First-principles data

compound	system	theory	remark	E$_{seg}$ at the most stable segregation site, relative to a substitutional site in bulk IrAl (negative if bound) [eV]
Cl substituting for Ir at the coincidence interface of IrAl(110) with Ta-terminated WC-type TaN(0001)	1 solute per 1.14 nm², 9:16 surface unit cell match, twist angle 5.9°, TaN strain -0.4% and -4.2%	GGA-PBEsol	not checked against measurements; an idealized interface, with no sites tried inside the TaN	-1.60
substitutional Zn at the Ir site of the Σ5 (310)[001] symmetric tilt grain boundary in CsCl-type IrAl	areal solute density 1/0.85 nm⁻²	GGA-PBEsol	not checked against measurements	-1.07
S-for-Al substitution at the coincidence-site-lattice interface of IrAl(110) with O-terminated α-quartz SiO$_{2}$(0001)	1 solute per 1.27 nm², 10:6 surface unit cell match, twist angle 0°, SiO$_{2}$ strain 1.4% and -0.6%	RPBE	not checked against measurements; an idealized interface, with no sites tried inside the SiO2; the partner has distorted; the solute relaxes over 1 Å off that site	-2.58